Simulation summary

crystal	symmetry	case	theory	remark	result
hexagonal Mg2Ni3As	P63/mmc	(10-10) facet, film 4.3 angstroms in thickness	DFT (r2SCAN)	-	E_surf 1.67 J/m^2
Sr2LaTe3	-	thin (11-20)-oriented layer, approx. thickness: 9 Å, orientation: {110} (parent cubic basis)	MS-PBEl	doubtful	workfunction 2.62 eV
orthorhombic Mn2ZrWO8	Cmmm	-	r²SCAN+rVV10	not the ground state	largest atomic spin magnetic moment 3.458 Bohr magnetons
AlB2-type tantalum diboride	-	-	DFT (r2SCAN)	-	DOS near EF (about ±0.4 eV) 0.309 states/eV per atom
triclinic Ba2Mg3Si4	P-1	zirconium replacing barium (ZrBa) (14-fold site), substitution level 1/8	DFT (r2SCAN)	-	a 4.556 Å; length of lattice vector b 6.460 Å; lattice parameter c 15.50 Å; mean dopant–neighbour distance over the 14 closest atoms 3.417 Å; relative change in volume per atom -2.822 %
tetragonal ScMnAsO	P4/nmm	cadmium replacing scandium (CdSc), substitution level 1/8	PBEsol+DMFT	-	largest long-lived d-shell local moment in the paramagnetic state 2.167 Bohr magnetons; max. d-shell μ_inst 2.761 Bohr magnetons
Mn5ZnGa2	I4/mmm	(100) surface, 9.4 Å film	DFT (r2SCAN)	-	net magnetic moment μ 2.31 Bohr magnetons per atom
monoclinic FePSe	P21/c	lead replacing phosphorus (PbP), substitution level 1/12	r²SCAN+rVV10	doubtful: it includes the strain energy of another functional's geometry	ΔE_sub 2.56 eV
tetragonal Sc3PdNi2	P4/mmm	-	DFT (PBEsol)	-	DOS near EF (about ±0.2 eV) 0.607 states/eV per atom
tetragonal RhNiCu6	P4/mmm	lithium replacing copper (LiCu) (next to 8 Cu and 4 Rh), substitution level 1/24	DFT (r2SCAN)	-	DOS near EF (about ±0.4 eV) 0.730 states/eV per atom
BaSn2O3	Pca21	neutral O vacancy (site 3 of 3), 24-atom cell	DFT (PBEsol)	-	largest displacement of a host atom 0.231 Å
hexagonal ZrRhGa	P-62m	(10-10) facet, film 6.2 angstroms in thickness	HSE12s	doubtful: it includes the strain energy of another functional's geometry	E_surf 2.18 J/m^2
monoclinic W2Mo2S5Te3	Pm	neutral tungsten on the molybdenum site (WMo) (next to 4 S and 2 Te), 24-atom cell, chemical potentials of the pure elements	rev-vdW-DF2	doubtful: it includes the strain energy of another functional's geometry	defect formation enthalpy ΔHf 0.25 eV
monoclinic In3AlGa3P2As5	Cm	-	MACE-MPA-0 (machine-learned potential)	-	isotropic shear modulus μ (Hill approximation) 28.16 GPa; Young's modulus (Voigt–Reuss–Hill average) 73.52 GPa; highest Γ-point phonon frequency of the simulation cell 402.1 cm^-1; ΔE_mix vs. Cm In3Al4P2As5 and Cm In3Ga4P2As5 -0.551 meV per atom; isotropic Poisson ratio (VRH) 0.306; Vickers hardness HV from an empirical formula 4.252 GPa
Ga4AlPSb4	Imm2	-	PET-OMAD-S (machine-learned potential)	-	lowest zone-center optical phonon frequency (negative if imaginary) 44.29 cm^-1
SnPtO4	-	germanium replacing tin (GeSn) in a sheet, 16.7% Ge-doped	hybrid DFT (HSE06)	-	ionization potential 8.57 eV
monoclinic Hf2VSe3Te3	Cm	two-dimensional structure, 2 layers thick	HSE06+D3(BJ)	-	largest atomic spin magnetic moment 1.848 Bohr magnetons
trigonal CsZnInCl6	P312	(11-20) facet, film 6.5 angstroms in thickness	hybrid DFT (HSE06)	-	electron affinity χ 3.39 eV
rhombohedral Zr2Ti2CrN5	R3m	neutral vacant nitrogen site (VN) (next to 6 Ti), 40-site supercell	PBEsol+DMFT	-	largest long-lived d-shell local moment in the paramagnetic state 2.406 Bohr magnetons; max. d-shell μ_inst 2.756 Bohr magnetons
La3Ga3Ge	Imm2	neutral Ga vacancy (next to 2 Ga), 35-atom cell	hybrid DFT (HSE06)	-	DOS near EF (about ±0.4 eV) 0.639 states/eV per atom
tetragonal BaYAg2	P4/mmm	(110) facet, film 10.6 angstroms in thickness	DFT-LDA	-	workfunction 2.02 eV
tetragonal BeZnTe2	P-4m2	-	DFT (r2SCAN)	-	computed largest Eg near the Fermi energy 2.068 eV; computed energy separation between the highest filled and lowest empty states 2.068 eV
trigonal Ag2TeI6	P-31m	two-dimensional structure, 2 layers thick	rVV10	-	ionization potential 5.82 eV
tetragonal silver iron sulfide (AgFeS2)	I-42d	neutral vacant sulfur site (VS), 40-site supercell	DFT (r2SCAN)	-	total magnetization of the cell 0.000 Bohr magnetons; largest atomic spin magnetic moment 3.509 Bohr magnetons
monoclinic LaRh2CoB	P2/m	iron replacing cobalt (FeCo), substitution level 1/6	DFT (PBEsol)	-	DOS near EF (about ±0.4 eV) 0.640 states/eV per atom; spin polarization near the Fermi level -51.81 %; total magnetization of the cell 5.564 Bohr magnetons; largest atomic spin magnetic moment 1.953 Bohr magnetons
tantalum disulfide (TaS2)	-	nitrogen replacing sulfur (NS) in a sheet, 12.5% N-doped	hybrid DFT (HSE06)	doubtful	workfunction 5.12 eV
tetragonal GaAl3As2Sb2	P-4m2	zinc replacing gallium (ZnGa), substitution level 1/4	DFT (r2SCAN)	-	a 4.165 Å; lattice parameter c 11.90 Å; mean dopant–neighbour distance over the 4 closest atoms 2.597 Å; relative change in volume per atom -0.278 %
orthorhombic Fe3Pd13	Amm2	silver replacing palladium (AgPd) (site 3 of 7), substitution level 1/26	hybrid DFT (HSE06)	doubtful: it includes the strain energy of another functional's geometry	ΔE_sub 0.37 eV
tetragonal Ti5ZnSb2	I4/mcm	(100) facet, film 10.4 angstroms in thickness	r²SCAN+SOC	-	DOS near EF (about ±0.2 eV) 1.038 states/eV per atom
RbSr2BiO5	Immm	S substituting for O (6-fold site), 1 in 20	hybrid DFT (HSE06)	-	computed largest Eg near the Fermi energy 2.613 eV; computed energy separation between the highest filled and lowest empty states 2.613 eV
orthorhombic KLiBr2	Cmcm	(010) facet, film 14.5 angstroms in thickness	mBEEF	-	electron affinity χ 2.27 eV
rhombohedral BaSrZnAl	R3m	(11-20) facet, film 6.7 angstroms in thickness	DFT (PBEsol)	-	DOS near EF (about ±0.2 eV) 1.184 states/eV per atom